DFT results

Formula & Symmetry & Case & Functional & Remark & Result \\
\hline
Si in place of one Mo atom 3.1 Å below the Si-terminated tetragonal MoSi2(112) surface & - & - & RPBE on rescaled rev-vdW-DF2 geometries & the same calculation in rev-vdW-DF2 missed its lab check on pure metals & Si-for-Mo substitution energy vs. solid silicon and molybdenum 3.32 eV; segregation energy E_seg with respect to the same type of site at a depth of 5.0 Å (negative if this site is favoured) -0.70 eV \\
the reaction HF* → F* + H* on Al-terminated θ-CuAl2(001) precovered with 10.9 F per nm² & - & 1.46 nm² cell & harmonic transition-state theory on r2SCAN+rVV10//rev-vdW-DF2 & the same calculation in rev-vdW-DF2 missed its lab check on clean surfaces' barriers; the surface itself rearranges; the layer rearranges into a lower form than its reference; the layer has a lower arrangement that the search missed; the barrier may be too high, as the path starts above the reactants' lowest state; counts from the reactant's rearranged layer; the top may be too high, as its layer is in a higher form than the reactant's; the search may have missed a lower arrangement of the layer; may include a further rebuilding of the surface; the saddle is mainly another motion than the bond's breaking & lg(k_fwd/s⁻¹) at 200 °C 1.4; lg(k_fwd/s⁻¹) at 300 °C 3.7; lg(k_fwd/s⁻¹) at 400 °C 5.4 \\
aqueous conversion of [NbO(O2)(OH)3(H2O)]²⁻ (distorted pentagonal bipyramidal, singlet, ligand bound by 2 O) to [NbO(O2)(OH)3]²⁻ (pentagonal pyramidal, singlet, ligand bound by 2 O) & - & balanced by liquid water; ligand, in any protonation state: peroxide & ωB97M-V/SMD//B3LYP-D4 with no outer waters & not checked against measurements & ΔG° at 25 °C -3.5 kJ/mol \\
the reaction CHCHCHCO* → CCHCHCO* + H* on Rh(111) & - & - & rev-vdW-DF2 & not checked against measurements & reaction energy with each species adsorbed separately -0.30 eV \\
amorphous Ga-Zn oxide (Ga:Zn = 1:5) & - & Zn atom (bonded to 3 O and 1 H; to 4 O without the defect; 1.75 Å from the defect) at interstitial H (charge -1; as H on metal; nearest metals Zn at 1.6 Å, Zn at 1.7 Å, Zn at 2.2 Å, Zn at 2.8 Å and Zn at 3.2 Å) & LAK on r2SCAN geometries & such values missed their lab check; a learned potential made the glass; usually not the lowest form at this charge; includes a lasting rearrangement of the glass & QCC C_Q for Zn-67 21.8 MHz \\
gas-phase reaction GeH2(AsH3) → GeH2 + AsH3 & - & - & PBE0-D3(BJ) & not checked against measurements & bond dissociation enthalpy (BDE) at 298 K 81.0 kJ/mol; reaction entropy at 298 K and 1 bar 128 J/(mol K) \\
SiO2 (amorphous) & - & one H2 molecule & r2SCAN+rVV10 & a learned potential made the glass; in some cells one of the path's saddles is unconfirmed, so the barrier may be too low & median permeation barrier over 5 cells (highest point on the lowest-barrier path through the glass, relative to the free gas) 0.27 eV; permeation barrier including zero-point energy, from the gas phase to the top of the easiest path through the glass (median over 5 cells) 0.37 eV; 5-cell median of the bottleneck energy on the easiest diffusion path through the glass, relative to the most stable site 0.39 eV; ZPE-corrected diffusion barrier (highest point on the lowest-barrier path through the glass, relative to the most stable site, median of 5 cells) 0.45 eV \\
cubic NbC & Fm-3m & vacancy-mediated migration of molybdenum, substitutional on the Nb site, paired with V_Nb & DFT-r2SCAN & not checked against measurements & binding energy of the solute–vacancy pair (positive values mean binding) 0.13 eV \\
a-AlF3 & - & reaction Al* + F* + Sn(acac)2(g) → Al(acac)* + SnF(acac)(g) at a top Al atom (originally bonded to 5 F), simulation cell with a 1.39 nm² cross-section parallel to the surface & rev-vdW-DF2//r2SCAN+rVV10 & not checked against measurements; one site of one small amorphous model & reaction energy ΔE for taking up the ligand -0.64 eV \\
beta-Ga2O3 & C2/m & Zn on Ga's site, charge 0, spin 1/2, on the Ga site with 4 O at a mean 1.84 Å, about Cs symmetry, nucleus: Ga with 6 O at 1.94 to 2.09 Å, 3.71 Å from the atom with the most spin & DFT-HSE06 & the isotropic part lacks core polarization & gallium-69 hyperfine parameter along the principal axis of weakest coupling -2.70 MHz; ⁶⁹Ga A-tensor eigenvalue of intermediate magnitude -3.53 MHz; principal value of A(⁶⁹Ga) with the greatest magnitude -3.82 MHz \\
2H-WS2 & - & Y_{W} defect & DD-RSH-CAM & the carriers may be the host's own; this method missed its lab check & (-/2-) CTL above the VBM 0.98 eV; (-/2-) CTL below the CBM 0.64 eV \\
bare Mo(110) & - & surface Mo atom (bonded to 10 Mo, and to 2 C and N of the adsorbate; 0.1 Å below the adsorbate-free surface's top heavy atom) beside intact adsorbed benzotriazole, coverage 0.89 per nm² & r2SCAN ΔSCF on r2SCAN+rVV10 geometries & its lab check passed, but had no case like this & BE(Mo 3d5/2) relative to the Fermi edge with single-line experimental calibration 227.73 eV; Mo 3d5/2 chemical shift referenced to the substrate's own Mo 3d5/2 line -0.17 eV; initial-state contribution to the Mo 3d5/2 core-level shift relative to the substrate peak -0.06 eV; ΔBE_final(Mo 3d5/2) vs. substrate peak -0.11 eV \\
reaction BiBr3(g) → BiBr2(g) + Br(g) & - & - & ωB97M-V//ωB97X-D3(BJ) & not checked against measurements & bond dissociation energy D_0 2.43 eV \\
tetragonal IrO2 & P4_2/mnm & F_{i} migration, parallel to [001], where diffusion is fastest & r2SCAN+rVV10 + harmonic transition-state theory on rescaled r2SCAN geometries and vibrations & not checked against measurements; most of the impurity would be trapped at vacancies, so a measured diffusivity would be lower & log10 diffusivity (m²/s, T = 100 °C) -11.0; log10 diffusivity (m²/s, T = 400 °C) -8.9; log10 diffusivity (m²/s, T = 800 °C) -7.8; apparent activation energy of the diffusion coefficient at 400 °C 0.36 eV; common logarithm of the diffusion frequency factor D₀ in m²/s at 400 °C -6.2 \\
gas-phase dissociation Mo(MeCp)(CO)2(NO)⁻ → Mo(MeCp)(CO)2 + NO⁻ & - & - & ωB97M-V//ωB97X-D3(BJ) & not checked against measurements & ΔE of dissociation at 0 K 3.79 eV \\
zinc blende SiC & - & Zn_{C} defect, q = +1, S = 3/2, without phonon–carrier scattering, n_def = 1×10²⁰ cm⁻³ & r2SCAN + T-matrix and Boltzmann transport & this method missed its lab check on dopants that give free carriers; the defect's scattering is probably a little low; leaves out scattering by the defect's spin or reorientation; may not be converged in the phonon mesh & lattice thermal conductivity (LTC) at T = 200 K 296 W/mK; lattice thermal conductivity (LTC) at T = 400 K 170 W/mK; lattice thermal conductivity (LTC) at T = 600 K 122 W/mK \\